Computed values

Cu2ZnGeTe4 (space group Aem2) was studied in SCAN+rVV10 (remark: doubtful: it includes the strain energy of another functional's geometry), where its energy relative to the I-4 order equals 47.10 meV/atom. Within CAM-B3LYP, AgZnCdTlS4 (space group Ama2) (remark: doubtful: it includes the strain energy of another functional's geometry) is found to have an energy relative to the I-4 order of 12.01 meV/atom.